T-phase (P42/nmc) ZrO$_{2}$ (110) film with 6 layers of metal ions and vacuum on both sides, orientation given for a 3.6 × 3.6 × 5.2 Å bulk cell, excess oxygen bound as peroxide, 2 O per 26 Å² cell on each surface
functional: one-shot HSE06 on r2SCAN+rVV10 orbitals and geometries
remark: this method missed its lab check; the k-mesh can miss a band edge
E$_{vac}$ − E$_{VBM}$(bulk) averaged over both surfaces: 9.16 eV

free-standing (100) slab of polar orthorhombic (Pca21) HfO$_{2}$ with 8 cation layers, polar c axis, bare surfaces
functional: HSE06 on r2SCAN+rVV10 geometries
remark: this method missed its lab check; the k-mesh can miss a band edge
E$_{vac}$ − E$_{VBM}$(bulk) averaged over both surfaces: 8.79 eV